Calculated properties

Ti2Nb2C3 (I4/mmm, #139); r²SCAN; average DOS within approximately ±0.2 eV of the Fermi level: 0.566 states/eV per atom
Ge6Se2Te3S (C2, #5); r²SCAN (remark: without LO-TO splitting); maximum zone-center phonon frequency (no LO-TO splitting): 262 cm⁻¹
Cu2Co2PtNi (P4/mmm, #123); HSE (remark: doubtful); formation enthalpy: -0.12 eV/atom
MgHf3N4 (Pm-3m, #221); GGA-PBEsol; average DOS within approximately ±0.2 eV of the Fermi level: 0.150 states/eV per atom; Voigt–Reuss–Hill shear modulus: 190.6 GPa; Hill-averaged Young's modulus: 459.2 GPa; elastic stiffness c11: 565.0 GPa; elastic stiffness c12: 106.0 GPa; elastic stiffness c44: 168.3 GPa